- SrVO$_{3}$(001)/Pca2_1-ZrO$_{2}$(001)/SrVO$_{3}$(001) heterostructure in short circuit with VO$_{2}$ electrode termination at both interfaces, thickness 8 cation planes, electrode cubic perovskite SrVO$_{3}$ matched to the film lattice, ideal abrupt monodomain model, polarization measured from the cubic fluorite reference: PBEsol on r²SCAN+rVV10 geometries (remark: the same calculation in HSE06 missed its lab check; the electrode is strained by up to 6.3%; an electrode reconstructed; sensitive to spin) electron barrier (interface that the polarization points away from) 0.94 eV, hole barrier (interface that the polarization points toward) 1.56 eV
- monoclinic HfO2 [P21/c], Pb on Hf's site, charge -1, spin 1/2, about C1 symmetry, nucleus: Hf with 7 O at 1.99 to 2.25 Å, 3.93 Å from the atom with the most spin: DD-PBE0 on HSE06 geometries (remark: this charge is never the stable one; the isotropic part lacks core polarization) isotropic ¹⁷⁷Hf hyperfine coupling a 6.18 MHz, axial ¹⁷⁷Hf hyperfine coupling b (A∥ = a + 2b) 0.86 MHz
- H_i close to the Si(001)–Si$_{2}$N$_{2}$O boundary, 0.5 Å deep in the Si from interface 1, bonds to 1 Si at charge +1 vs. 1 Si at charge -1: HSE06 (remark: one site in one model; includes a wider rearrangement of the stack; not converged with the cell's size; this method missed its lab check) effective correlation energy U (charge 0) -0.57 eV
- the gas-phase protolysis TiBr4 + CH3C(O)OH → Ti(CH3C(O)O)Br3 + HBr: PW6B95-D3(BJ)//ωB97X-D3(BJ) (remark: the same calculation in ωB97M-V missed its lab check on activation energies; the saddle lies below the separated products) activation enthalpy at 298 K (from separated reactants, singlet path) 10.1 kJ/mol
- α-cristobalite SiO$_{2}$(101) terminated by 4.9 non-geminal single silanol groups per nm², reaction O-Mn(iPr-amd)* + N2H4 → O-Mn(NHNH2)* + HiPr-amd (co-reactant's ligand exchange; following O-H* + Mn(iPr-amd)2 → O-Mn(iPr-amd)* + HiPr-amd; the grafted Mn is bonded to one O and one OH of the surface; iPr-amd = N,N'-diisopropylacetamidinato), in-plane supercell area 1.63 nm²: ωB97M-V//r²SCAN+rVV10 (remark: not checked against measurements) adsorption energy before reaction (negative if bound) -1.12 eV, reaction energy (from the separated reactants to the separated products) 0.87 eV, reaction energy (from the separated reactants to the adsorbed products, before desorption) -0.45 eV, desorption energy of the gaseous product 1.32 eV
- parallel bilayer of Sb2Te3 in AbCaB CaBcA stacking, stacking written from the bottom layer up, anion sites capitalized: HSE06 on r²SCAN+rVV10 geometries (remark: not checked against measurements) valence band maximum relative to the vacuum above (at 0.04 of the way from Γ to K) -4.945 eV, share of the valence band maximum on layer 1 from the bottom 50 %, share of the valence band maximum on layer 2 from the bottom 50 %, conduction band minimum relative to the vacuum above (at Γ) -4.196 eV, share of the conduction band minimum on layer 1 from the bottom 50 %, share of the conduction band minimum on layer 2 from the bottom 50 %
- an extra Be atom in amorphous Ti38B25N37, relaxed from the largest voids, mean over sites: RPBE on r²SCAN geometries (remark: not checked against measurements; a learned potential made the glass) solution energy (against bulk Be) -0.16 eV
- TaBr$_{5}$* + Si* → TaBr$_{4}$* + SiBr* at the Si-terminated (10-12) facet of TaSi$_{2}$ with 11.8 Si per nm² already preadsorbed, slab cell with a surface area of 1.53 nm²: optB88-vdW//rev-vdW-DF2 (remark: the same calculation in rev-vdW-DF2 missed its lab check on clean surfaces' barriers; the clean surface was searched harder than the layer) energy of the transition state less that on the clean surface, both relative to the gas 0.23 eV
- zinc-blende GaAs [F-43m], Se on As's site next to a vacancy of Ga, charge 0, spin 1, about Cs symmetry, nucleus: As with 4 Ga at 2.45 to 2.47 Å, 4.06 Å from the atom with the most spin, mean of 2 alike: PBEsol on HSE06 geometries (remark: the ground state is unsure; the isotropic part lacks core polarization; in a test radical the isotropic part was over 25% off the all-electron value) isotropic ⁷⁵As hyperfine coupling a 6.51 MHz, axial ⁷⁵As hyperfine coupling b (A∥ = a + 2b) 7.62 MHz
- cation-codoped polar orthorhombic Hf$_{0.5}$Zr$_{0.5}$O$_{2}$ containing Ge (3.12% of cation sites) and Ti (3.12% of cation sites), no applied stress, one quasirandom Hf$_{15}$Zr$_{15}$GeTiO$_{64}$ supercell, single-domain homogeneous reversal by way of the T phase (P4_2/nmc): PBEsol (remark: the same calculation in r2SCAN+rVV10 missed its lab check; real films switch at far lower fields) intrinsic coercive field from the path's steepest slope (forward) 9.2 MV/cm, intrinsic coercive field from the path's steepest slope (backward) 11.4 MV/cm
- rutile tin(IV) oxide [P4$_{2}$/mnm, #136], point defect Co$_{\mathrm{Sn}}$, charge -1, spin 2, about D2h symmetry, nucleus: O with 2 Sn at 2.03 to 2.04 Å and 1 Co at 2.04 Å, 2.04 Å from the atom with the most spin, mean of 4 alike: r²SCAN on HSE06 geometries (remark: in a test radical the isotropic part was over 25% off the all-electron value) isotropic ¹⁷O hyperfine coupling a -17.2 MHz, axial ¹⁷O hyperfine coupling b (A∥ = a + 2b) -2.89 MHz
- clean α-Al$_{2}$O$_{3}$(1-102) surface, ordered monolayer of the sulfonic acid C12H26O3S (R-SO3H → RSO3* + H*, R = dodecyl, H* on a surface anion): rev-vdW-DF2 (remark: not checked against measurements; a small difference, which magnifies errors) reaction energy per added molecule (on going from 2.74 to 4.11 per nm², negative if favourable) -4.4 eV
- O vacancy near the amorphous La$_{2}$O$_{3}$/amorphous SiO$_{2}$ interface, distance to interface 2 = 2.9 Å, in a-La$_{2}$O$_{3}$, La coordination number 4: TASK (remark: one site in one model; shallow levels aren't counted; includes a wider rearrangement of the stack; a lower structure may be missing) stable charge with the Fermi level at the VBM of amorphous La2O3 2 e, stable charge with the Fermi level at the CBM of amorphous La2O3 0.00 e
- amorphous In-Ga-Zn-O (In:Ga:Zn = 2:1:1), O atom (of a hydroxyl; neighbours Zn at 2.00 Å (which has 4 O), In at 2.26 Å (5 O), In at 2.40 Å (5 O); H at 0.983 Å; 0.98 Å from the defect) at interstitial H (charge +1; as a hydroxyl; nearest metals Zn at 2.6 Å, In at 2.7 Å, In at 3.0 Å, In at 3.0 Å and In at 3.0 Å), 1 eV broadening, energies calibrated against the measured ZnO peak: r²SCAN with a full core hole (remark: such values missed their lab check; a learned potential made the glass; includes a lasting rearrangement of the glass) onset of the O K-edge absorption (where the cross-section reaches 0.25 Mb) 533.16 eV, centroid of the O K-edge absorption (over 528 to 548 eV) 539.33 eV, peak energy of the O K-edge absorption (the only peak) 537.0 eV
- adsorbate-free Cu(110), band of the symmetric C-H stretch of CH3 bonded to N (2 modes per cell) at the reacting site after the step SiMe3(NMe2) → SiMe3* + NMe2*, 1.1 nm² per periodic cell: r²SCAN+rVV10 (remark: such values missed their lab check in r2SCAN+rVV10; the product may have lower forms) harmonic wavenumber (intensity-weighted mean) 2932 cm-1, anharmonic wavenumber (Morse estimate) 2786 cm-1, harmonic wavenumber with D in place of H 2101 cm-1
- C-type lanthanum(III) oxide, point defect Ru$_{\mathrm{i}}$, dopant-favourable growth limit, μ_Ru − μ_Ru(elemental) = 0 eV: r²SCAN with HSE06 band edges (remark: a lower state may be missing; not converged with the cell's size; an unsure finite-size correction; not checked against measurements) formation energy with Fermi level at valence band top (charge +6) -6.02 eV
- low-density amorphous InGaZnO$_{4}$ (4.75 g/cm³), O atom (bonded to 2 In and 1 Ga; 3.24 Å from the defect) at an O vacancy (charge 0; the missing O was bonded to 2 In and 1 Ga; nearest metals Ga at 1.4 Å, In at 2.0 Å, In at 2.0 Å, Ga at 3.1 Å and Zn at 3.1 Å): r2SCAN (remark: not checked against measurements; a learned potential made the glass; with the core hole its sign may differ) initial-state O 1s binding-energy shift (relative to its element's mean in the defect-free film) -0.32 eV, initial-state O 1s binding-energy shift (relative to the same atom without the defect) -0.01 eV
- diamond-cubic germanium, Ga$_{\mathrm{Ge}}$-Si$_{\mathrm{Ge}}$ associate, at the measured lattice, charge -1, C3v symmetry, local vibrational mode: the 2nd highest of 2, 2-fold degenerate: RPBE harmonic wavenumber (64-site cell, one k-point) 388 cm-1
- bare tetragonal W2N(001), of the β-Mo2N type, ordered monolayer of the thiol C18H38S (R-SH → RS* + ½ H2, R = octadecyl): BEEF-vdW on rev-vdW-DF2 geometries (remark: this kind of calculation missed its lab check) packing density with the lowest energy per molecule (out of 3.64 and 5.46) 3.64 molecules/nm²
- substrate-free ultrathin film of anatase-type TiO$_{2}$ (parent space group I41/amd, (101) orientation, 6 cation layers), (2×1) surface supercell, unpassivated, 2 Lu_Ti + 1 V_O per 39 Å², dopants in the top cation layer: one-shot HSE06 on r²SCAN+rVV10 orbitals and geometries (remark: not checked against measurements) solution energy (taking up bixbyite Lu2O3 and giving off rutile TiO2) 0.934 eV per Lu
- amorphous In-Ga-Zn oxide (In:Ga:Zn = 1:3:6), Zn atom (bonded to 4 O at 1.89 to 2.09 Å), defect-free, quenched sample 7: r2SCAN (remark: such values missed their lab check; a learned potential made the glass; the sign means little, as η is near 1) quadrupole coupling C_Q of ⁶⁷Zn -26.5 MHz, field-gradient asymmetry η 0.99
- bare TiN(100), reaction AlMe2Cl → AlMeCl* + Me* (dissociative adsorption), 1.16 nm² cell: r²SCAN+rVV10 (remark: not checked against measurements; its electronic state is in doubt) adsorption energy before reaction (negative if bound) -2.41 eV, reaction energy (from the separated reactants to the product) -0.55 eV, reaction energy (from the separated reactants to the product, at the best site found) -1.13 eV
- YAl$_{3}$N$_{4}$ [Cm, #8], point defect Pt$_{\mathrm{Al}}$, chemically ordered alloy, 2a site, 4 N neighbors, mean bond length 1.95 Å: HSE06 (remark: spin-orbit coupling matters here, and is left out; less sure for a partly filled d or f shell; a charge may not be stable; the host's gap may be too narrow) transition level above valence band (-2/-3) 2.70 eV, transition level below conduction band (-2/-3) 1.03 eV
- clean (10-10) surface of AlN, surface Al atom (bonded to 3 N, and to Cl of the adsorbate; 0.1 Å below the adsorbate-free surface's top heavy atom; one of 3 alike) beside reacted Si2Cl6 (split into Cl4Si2 (on Al and N) and 2 × Cl (on Al)), surface coverage 1.08 nm⁻²: PBEsol ΔSCF on r²SCAN+rVV10 geometries (remark: its lab check passed, but had no case like this; other products may be lower) core-level Al 2p3/2 binding-energy shift (relative to the substrate's own line) 0.54 eV
- reaction Ru(Me-amd)2(CO)2(g) + 17/3 O3(g) → Ru(s) + 6 CO2(g) + 4 HCN(g) + 7 H2O(g), Me-amd: N,N'-dimethylacetamidinate: CCSD(T) with measured sublimation enthalpies reaction enthalpy at 298 K -42.55 eV
- Si(111), with one F on each top Si atom, etch step (*Si)2SiF2 + Br(g) → (*Si)SiBrF2 + *Si• (Br• breaking the Si-Si back bond; once the site has reacted with 1 F2), 1.15 nm² cell: rev-vdW-DF2//r²SCAN+rVV10 (remark: not checked against measurements; an adsorbed atom starts beneath the surface; without the halogen atom's spin-orbit coupling) adsorption energy before reaction (negative if bound) -0.19 eV
- Mo((CH3)3CN)2Cl2 adsorbed on Mo(110) precovered with 3.4 C2H5 per nm², 1.75 nm² cell: RPBE//rev-vdW-DF2 (remark: the same calculation in rev-vdW-DF2 missed its lab check on clean surfaces; it may split as it lands; an adsorbed state may be short-lived) change in adsorption energy from the clean surface (positive if weaker) 2.24 eV
- reaction Ti(N(CH3)2)2Cl2(g) + 4 Si2H6(g) → TiSi2(s) + 2 CH3NCH2(g) + 2 SiH3Cl(g) + 2 H2(g) + 4 SiH4(g): rev-vdW-DF2 (remark: this method missed its lab check, putting depositions too far uphill) electronic reaction energy 2.14 eV, reaction free energy with each gas at 1 bar (200 °C) -1.03 eV, reaction free energy with each gas at 1 bar (300 °C) -1.59 eV, reaction free energy with each gas at 1 bar (400 °C) -2.14 eV
- dipalladium silicide [P-62m, #189], Ti impurity, chemical potentials bounded by the elemental phases or spontaneous vacancy formation, competing compounds not considered: r2SCAN (remark: this method missed its lab check) equilibrium activation energy of diffusion by Pd vacancies, from its most stable site (Pd-rich) 4.45 eV, equilibrium activation energy of diffusion by Pd vacancies, from its most stable site (Si-rich) 1.79 eV
- the aqueous cleavage of the Ge-Ge bond of GeH3-GeH3 (a cluster model of germanium) by OH⁻ with N(CH3)4⁺, 3 further explicit waters, etchant at 1 mol/L, its parts already together, direct path with no adduct: B3LYP-D4/C-PCM (remark: this method missed its lab check; a structure keeps a stray imaginary mode; ωB97M-V's barriers for Ge and SiGe are far above those from measured etch rates) Gibbs energy rise at 25 °C (between the two points that set ωB97M-V's barrier) 101.6 kJ/mol
- In-Zn-O in the amorphous phase (In:Zn at. ratio 2:1), Zn atom (bonded to 4 O; to 5 O without the defect; 2.96 Å from the defect) at interstitial H (charge -1; as H on metal; nearest metals In at 2.0 Å, In at 2.1 Å, In at 2.8 Å, In at 3.0 Å and Zn at 3.0 Å): r2SCAN (remark: such values missed their lab check; a learned potential made the glass; usually not the lowest form at this charge; includes a lasting rearrangement of the glass) quadrupole coupling C_Q of ⁶⁷Zn -36.6 MHz, field-gradient asymmetry η 0.85
- wurtzite zinc monoxide [P6$_{3}$mc, #186], point defect Ru$_{\mathrm{Zn}}$, charge 0, spin 2, about Cs symmetry, nucleus: Zn with 4 O at 1.96 to 1.98 Å, 3.13 Å from the atom with the most spin, mean of 2 alike: r²SCAN on HSE06 geometries (remark: the isotropic part lacks core polarization) isotropic ⁶⁷Zn hyperfine coupling a -0.69 MHz, axial ⁶⁷Zn hyperfine coupling b (A∥ = a + 2b) -0.19 MHz